crystal, symmetry, theory, result
BiGaCr2S6, P21/m, r2SCAN shifted to the HSE06 gap, index of refraction at 589 nm almost perpendicular to the ab-plane 3.29; RI at 589 nm (vibration direction 3° from a) 3.35; index of refraction along b at a wavelength of 589 nm 3.47
SrCmIO6, P-31c, r²SCAN, me* (DOS) 0.63 m0; effective conduction band density of states (300 K) 1.3e+19 cm⁻³; energy separation to the next conduction band of the same spin 0.42 eV; hole effective mass mh* 12 m0; hole DOS mass mdh 14 m0; effective valence band density of states (300 K) 1.4e+21 cm⁻³